We ran HSE06-D3(BJ)//r2SCAN+rVV10 on the reaction N-SiH2(NEt2)* + NH2 → N-SiH2(NEtCHMe)* + NH3 (hydrogen abstraction by a radical; following N-H* + SiH2(NEt2)2 → N-SiH2(NEt2)* + HNEt2; the grafted Si is bonded to one NH of the surface) on β-Si3N4(0001) terminated with 6.0 NH2 and 6.0 NH groups per nm² (simulation box cross-sectional area: 1.50 nm2) (remark: not checked against measurements; no other adsorption site was searched) and found that its adsorption energy prior to reaction (negative values indicate binding) is -0.07 eV.
We ran RPBE on rescaled PBEsol geometries on a free-standing 1.19 nm thick (0001) film of Co (#194) (thickness: 6 atomic layers, top-side adsorbate: ordered N at 9.6 atoms/nm², temperature: 300 K, transport direction: [1-100]) (remark: not checked against measurements; for the clean film: a lower magnetic state may have been missed) and found that its G_bal/G_bal,clean along the same crystal direction is 0.866.
When the reaction Ir(hfac)(CO)2* → Ir(hfac)(CO)* + CO* on Ir(111) precovered with 1.2 hfac per nm² (1.61 nm² cell, hfac: hexafluoroacetylacetonate) is calculated with harmonic transition-state theory on optB88-vdW//rev-vdW-DF2 (remark: the same calculation in rev-vdW-DF2 missed its lab check on clean surfaces' barriers; may be too fast, as any rise to the separated fragments isn't counted), the log10(k_1/s⁻¹), forward step, T = 200 °C is 8.3, the log10(k_1/s⁻¹), forward step, T = 300 °C is 9.0, the log10(k_1/s⁻¹), forward step, T = 400 °C is 9.5 and the log10(reaction probability per collision from the gas) at 300 °C, site blocking by the layer ignored is 0.0.
We ran ωB97X-D3(BJ) on the gas-phase ligand exchange V(N(CH3)2)4 + AlCl3 → V(N(CH3)2)3Cl + Al(N(CH3)2)Cl2 and found that its length of the newly formed V–Cl bond in the first product is 2.23 Å, its first-product Mayer bond order for the newly created V–Cl bond is 0.97, its q_V (Hirshfeld, product 1) is 0.40 e, its new Al–N bond length in the second product is 1.75 Å, its Mayer bond index for the Al-N bond formed in the second product is 1.25 and its q(Al) (Hirshfeld, second product) is 0.55 e.
We ran ωB97M-V/SMD//B3LYP-D4 on the aqueous cleavage of the Zn-O bond of Zn(OH)(H2O)2-OIn(OH)2(H2O) (a cluster model of an oxide of In, Ga, Zn or Sn, such as IGZO or ITO) by acid hydrolysis with H3O⁺ (explicit solvation by 3 extra waters, 1 molar etchant, hydrolytic mechanism) (remark: this method missed its lab check; the change with temperature is unreliable; the metal has fewer neighbors than in many solids, so may react far more easily than its film; the metal may hold too few waters; ωB97M-V's barriers on metals are below measured ones; forms with a further bridge, which can be much lower, were left out) and found that its activation free energy at 80 °C (largest rise from the reactants or any earlier minimum) is 28.8 kJ mol⁻¹, its per-bond log10 TST rate (rate in s⁻¹) for 1 M etchant at T = 80 °C is 8.6, its activation free energy at 160 °C (largest rise from the reactants or any earlier minimum) is 30.2 kJ mol⁻¹ and its per-bond log10 TST rate (rate in s⁻¹) for 1 M etchant at T = 160 °C is 9.3.
We ran HSE06 on interstitial Ag in MgZnO2 (Pmc21) (an ordered alloy) and found that its nearest-neighbor Ag-O distance (charge state +2) is 1.98 Å and its nearest-neighbor Ag-O distance (charge state +1) is 2.13 Å.
We ran ωB97X-D3(BJ) on the product complex of the gas-phase abstraction Sc(Me-amd)3 + OH → Sc(CH3NC(CH3)NCH2)(Me-amd)2 + H2O (doublet; Me-amd: N,N'-dimethylacetamidinate) and found that its interatomic distance R(C-H) for the bond cleaved during the reaction is 2.70 Å, its MBO of the C–H bond that breaks in the reaction is 0.03, its O-H internuclear distance for the bond formed in going from reactants to products is 0.97 Å and its O-H Mayer bond order (bond formed by the reaction) is 0.92.
We ran optB88-vdW//rev-vdW-DF2 on the reaction Ni(acac)2(g) + 5 AlH(CH3)2(g) → NiAl3(s) + 2 Al(acac)(CH3)2(g) + 5/2 H2(g) + 6 CH3(g) (acac: acetylacetonate) (remark: this method missed its lab check, putting depositions too far uphill) and found that its electronic energy of reaction is 2.53 eV, its free energy of reaction, ΔG_r, at 200 °C and a partial pressure of 1 bar for each gas is 0.01 eV, its free energy of reaction, ΔG_r, at 300 °C and a partial pressure of 1 bar for each gas is -0.44 eV and its free energy of reaction, ΔG_r, at 400 °C and a partial pressure of 1 bar for each gas is -0.88 eV.
When an F atom (bonded to B) of intact adsorbed BF3 on clean, distorted cubic TaN(100) surface (θ = 0.65 nm⁻²) is calculated with r2SCAN ΔSCF on r2SCAN+rVV10 geometries (remark: not checked against measurements; the thin slab distorts; the surface is metastable, as it has a lower form; the slab is probably too thin, so it may be 0.4 eV off), the F 1s binding energy shift relative to F bonded to B in gas-phase BF3 (work function of the adsorbate-free surface added) is -4.34 eV, the F 1s BE shift, initial-state part (adsorbate-free surface WF added, reference: F bonded to B in gas-phase BF3) is -1.90 eV and the electronic relaxation part of the work-function-corrected fluorine 1s XPS shift vs. F attached to B in BF3 vapour (Φ of the adsorbate-free surface added) is -2.44 eV.
When Ag substituting for one Ti atom 1.3 Å beneath the Si-terminated (021) surface of C49-TiSi2 (axes a < c < b, Ag relaxes off the site) is calculated with BEEF-vdW on rescaled rev-vdW-DF2 geometries (remark: the same calculation in rev-vdW-DF2 missed its lab check on pure metals; the real surface would probably be partly covered by its own adatoms), the reaction energy ΔE for host + Ag(s) → Ag-substituted host + Ti(s) is 2.58 eV and the impurity segregation energy, E(this site) − E(same site type 4.5 Å deep) is -1.80 eV.
We ran r2SCAN on HSE06 geometries on a Rh atom occupying a Hf lattice site in monoclinic HfO2 (charge +2, spin 3/2, about C1 symmetry, nucleus: Hf with 7 O at 2.02 to 2.27 Å, 3.88 Å from the atom with the most spin) (remark: a lower, rearranged state exists) and found that its atomic spin population (Voronoi partitioning) is -0.009 electrons.
When a surface Rh atom (bonded to 9 Rh, and to O of the adsorbate; 0.1 Å above the adsorbate-free surface's top heavy atom) beside intact adsorbed SiMe3(OH) on Rh(111) (clean surface) (θ = 1.01 nm⁻²) is calculated with r2SCAN+rVV10, the shortest Rh–Rh bond is 2.69 Å, the d_max(Rh–Rh) is 2.71 Å and the bond length between surface Rh and adsorbate O is 2.21 Å.
We ran HSE06-D3(BJ)//r2SCAN+rVV10 on the ligand transfer F* + Si(CH3)4 → CH3* + SiF(CH3)3, which hands CH3 to a top Ga atom (originally bonded to 3 N and 3 F) on (0001) surface of GaN with an F : top-Ga ratio of 3 : 4 (periodic surface cell, 1.40 nm² in area) (remark: not checked against measurements; the polar slab has an unscreened field) and found that its pre-reaction adsorption energy, negative for a bound state is -1.44 eV and its energy of reaction from the isolated reactants to the adsorbed products, without desorption is -1.98 eV.
We ran HISS on interstitial oxygen near the interface between amorphous Al2O3 and the underlying amorphous In3GaZn2O8 (located 2.4 Å from interface 1 within a-In3GaZn2O8, at q = +2 bonded to 2 Ga + 1 O, at q = -2 bonded to 2 Ga + 1 Zn) (remark: one site in one model; a metastable level in HSE06; the glass itself may hold the carrier; the defect moves or rebonds away from this site; its depth differs with its charge; the same calculation in HSE06 missed its lab check) and found that its 0/-1 trap level above the valence band edge of amorphous In3GaZn2O8 is 2.95 eV.
When a surface Zr atom (bonded to 6 O, and to O and C of the adsorbate; 0.9 Å below the adsorbate-free surface's top heavy atom) beside intact adsorbed CO2 on clean m-ZrO2(-111) (θ = 0.75 nm⁻²) is calculated with r2SCAN on r2SCAN+rVV10 geometries, the Zr Bader charge (ground state) is 2.66 e and the Q_Bader of Zr (final state, incl. core-hole charge) is 2.69 e.
When the gas-phase ligand exchange SiH3N(CH3)2 + CH3CH2OH → SiH2(N(CH3)2)(OCH2CH3) + H2 is calculated with ωB97X-D3(BJ), the entropy change of the reaction at 298 K and 1 bar is -56.4 J/(mol K) and the ΔZPE of reaction is -15.0 kJ mol⁻¹.
When a Si dangling bond (backed by two Si and one Ge, a model of the Pb1 centre) with added O near the interface of SiO2/Si0.75Ge0.25(001) interface with the Si0.75Ge0.25 strained to Si (distance from interface 1 into the Si0.75Ge0.25: 1.0 Å) is calculated with r²SCAN (remark: one site in one model; one charge is only metastable; a lower structure may be missing; the passivant also bonds to other atoms; its rebonding leaves an atom further out short of a bond; its depth differs with its charge; the same calculation in HSE06 missed its lab check), the (+1/0) charge transition level above the VBM of Si0.75Ge0.25 is -0.22 eV.
When the etch step (*O)3SiF + HF(g) → (*O)2SiF2 + *OH (HF breaking the Si-O back bond; biaxially strained by +2%) on α-cristobalite SiO2 cut along the (101) plane and hydroxylated to 4.9 Q³ Si–OH groups per nm² (simulation box with 1.70 nm² in-plane area) is calculated with r2SCAN+rVV10 (remark: this method missed its lab check on barriers; a higher saddle may lie on the way), the E_a (from the adsorbed state) is 1.53 eV, the saddle-point energy relative to the separated-reactant asymptote is 0.78 eV and the reverse activation energy is 0.98 eV.
When an N vacancy with added H near the Al2O3/Al0.25Ga0.75N(0001) interface (d = 1.5 Å into Al0.25Ga0.75N, interface 1: Ga-polar Al0.25Ga0.75N(0001)/Al2O3) is calculated with HSE06 (remark: one site in one model; shallow levels aren't counted; the passivant doesn't stay bonded at the defect; includes a wider rearrangement of the stack; its depth differs with its charge), the preferred charge state in the p-type limit (Fermi level at the Al0.25Ga0.75N VBM) is 4 e and the equilibrium charge state with E_F at the conduction band edge of Al0.25Ga0.75N is 0.00 e.
We ran HSE06//r2SCAN+rVV10 on initially bare 4H-SiC(11-20), after adsorbing 7.5 Br per nm² (1.07 nm² cell) (remark: r2SCAN+rVV10 missed its lab check on level shifts) and found that its ΔE_vac vs. the unmodified surface (referenced to the potential deep in the slab) is 0.45 eV.
We ran LAK on r2SCAN geometries on an O atom (bonded to 2 In and 1 Ga; 3.65 Å from the defect) at interstitial H (charge -1; as a hydroxyl; nearest metals Ga at 2.5 Å, In at 2.5 Å, In at 2.7 Å, In at 2.7 Å and In at 2.8 Å) in amorphous indium-gallium oxide (1:1 In:Ga) (remark: such values missed their lab check; a learned potential made the glass; it may ionize in a larger cell; metals trap two of the electrons, and in HSE06 such forms are almost never as stable as charge +1; includes a lasting rearrangement of the glass) and found that its ¹⁷O quadrupolar coupling constant C_Q is 2.79 MHz.
When a Si atom occupying a Se lattice site in zinc blende ZnSe (#216) (neutral defect with 2 unpaired electrons, concentration 1 × 10²⁰ cm⁻³) is calculated with r2SCAN + T-matrix and Boltzmann transport (remark: this method missed its lab check; leaves out scattering by the defect's spin or reorientation; rough, as its electronic state depends on the k-points), the lattice thermal conductivity (LTC) at T = 200 K is 12.2 W m-1 K-1, the lattice thermal conductivity (LTC) at T = 400 K is 7.23 W m-1 K-1 and the lattice thermal conductivity (LTC) at T = 600 K is 5.06 W m-1 K-1.
When a surface Zn atom (bonded to 4 O; 1.3 Å below the adsorbate-free surface's top heavy atom; Zn-O 1.93 to 2.02 Å) beside reacted SiH4 (split into SiH3 (on O) and H (on Zn)) on (0001)-oriented wurtzite-phase ZnO, surface-hydroxylated to 5.6 bridging OH groups/nm² (θ = 0.92 nm⁻²) is calculated with PBEsol ΔSCF on r2SCAN+rVV10 geometries (remark: its lab check passed, but had no case like this; the slab has an unscreened polarization field; the slab's own field lowers the top's lines by roughly 0.2 eV against the substrate's; other products may be lower), the Zn 2p3/2 chemical shift referenced to the substrate's own Zn 2p3/2 line is 0.03 eV.
When the entrance-channel complex of the protolysis YCl3(g) + (CH3)3CNH2(g) → Y((CH3)3CNH)Cl2(g) + HCl(g) (singlet spin state) is calculated with ωB97M-V//ωB97X-D3(BJ) (remark: not checked against measurements), the relative enthalpy ΔH at 298 K (isolated reactants taken as zero) is -164.0 kJ mol⁻¹.
We ran r2SCAN molecular dynamics on a recoiling Ga atom in ordered In0.5Ga0.5As (CuAu-ordered zinc blende, 4 As nearest neighbours, 144-atom supercell at 0 K, recoil along [-0.75 1 0.93], 65° from the nearest bond direction, impact parameter 2.0 Å to the In atom 3.6 Å ahead, single trajectory, 8.29 eV recoil energy) and found that its instantaneous KE of the primary recoil (t = 653.15 fs) is 0.02 eV.
When Al on Ge's site next to N on O's site in alpha-quartz GeO2 (P3121) (charge +1, C1 symmetry, local vibrational mode: the highest of 5 found about its light atoms, mainly a stretch of O-N) is calculated with r²SCAN (remark: its lab check passed, but had no case like this), the harmonic vibrational wavenumber is 1166 cm-1, the harmonic frequency ω with nitrogen-15 substituted for the defect's nitrogen-14 atom is 1144 cm-1 and the harmonic wavenumber after ¹⁶O → ¹⁸O isotopic substitution of one oxygen atom 1.34 Å from the defect's nitrogen is 1139 cm-1.
When a Mn atom occupying an Al lattice site in 2H-AlN (total magnetization (μB): 4 for q = 0, 5 for q = -1) is calculated with DD-r2SCAN (remark: such values missed their lab check), the spectral width of the emission at T = 0 K (e⁻ capture, initial q = 0) is 0.63 eV and the spectral width of the emission at T = 0 K (h⁺ capture, initial q = -1) is 0.56 eV.
When a defect pair of interstitial N and the Cu vacancy in CuAl (#12) (Cu vacancy at the 4i site, nearest neighbor Al at 2.49 Å, β = 125°) is calculated with RPBE (remark: not checked against measurements; a lower pair with a displaced host atom isn't counted), the relative formation energy of N (most stable site = 0) under extreme Cu-rich conditions, at which a native defect forms at no energy cost is 0.61 eV, the relative formation energy of N (most stable site = 0) under extreme Al-rich conditions, at which a native defect forms at no energy cost is 0.61 eV and the relative formation energy of N (most stable site = 0) at chemical potentials midway between the two limits is 0.61 eV.
When oxygen vacancy with incorporated hydrogen near the interface between amorphous SiO2 and the amorphous InGaZnO4 beneath it (5.6 Å deep in a-SiO2, measured from interface 2) is calculated with HSE06 (remark: one site in one model; not checked against measurements), the energy released on binding a free H atom, with the defect in charge state +1 both before and after is 3.95 eV, the energy released on binding a free H atom, with the defect in charge state 0 both before and after is 0.84 eV and the energy released on binding a free H atom, with the Fermi level at the conduction-band minimum of amorphous InGaZnO4 is 1.97 eV.
We ran LDA on tetragonal (P42/nmc) Hf0.5Zr0.5O2 with Pr on 12.5% of the cation sites and compensating vacancies on 3.12% of the O sites (stress-free, one quasi-random Hf14Zr14Pr4O62 cell) (remark: not checked against measurements) and found that its ε_∞ (mean) is 5.29.
We ran ωB97M-V/SMD//B3LYP-D4 on the aqueous cleavage of the Si-O bond of Si(CH3)(OH)2-OSiH3 (a cluster model of a low-k organosilicate) by H2O2 (keeping its O-O bond) (extra explicit waters: 3, etchant: 1 M, mechanism: associative) (remark: this method missed its lab check) and found that its E_el(reactant complex) − E_el(separated reactants) is -43.6 kJ mol⁻¹, its ΔE_elec of TS1 (Si–O formation, 2 H transfers) vs. separated reactants is 32.6 kJ mol⁻¹, its relative electronic energy of the first intermediate (adduct, separated reactants = 0) is 32.7 kJ mol⁻¹, its ΔE(TS2, H transfer) relative to separated reactants is 37.8 kJ mol⁻¹, its electronic energy change on forming the second intermediate (an adduct) from the isolated reactants is 24.0 kJ mol⁻¹ and its E_elec(TS3, Si–O cleavage) − ΣE_elec(isolated reactants) is 26.6 kJ mol⁻¹.
We ran harmonic transition-state theory on rev-vdW-DF2 on the reaction Ru(cymene)(chd)* + O* → Ru(cymene)* + cyclo[CH(O)CH2CH2CHCHCH]* on Ru(10-15) precovered with 5.9 O per nm² (1.69 nm² cell, chd: 1,3-cyclohexadiene, cymene: p-cymene) (remark: this method missed its lab check on clean surfaces' barriers; the layer rearranges into a higher form than its reference, and a lower one may exist; an adsorbate's ring lies on the surface, and has nearly left its metal; an adsorbed state may be short-lived; it may split as it lands; the barrier may be far too high, as the path may not begin at the reactant's lowest pose; the search may have missed a lower arrangement of the layer; a lower path, on which other bonds change too, may exist; an earlier saddle may be higher; may be too fast, as any rise to the separated fragments isn't counted) and found that its log₁₀(k_1/s⁻¹), forward step, per site with θ = 1 for each adsorbed reactant, T = 200 °C is -8.6, its log₁₀(k_1/s⁻¹), forward step, per site with θ = 1 for each adsorbed reactant, T = 300 °C is -4.4 and its log₁₀(k_1/s⁻¹), forward step, per site with θ = 1 for each adsorbed reactant, T = 400 °C is -1.5.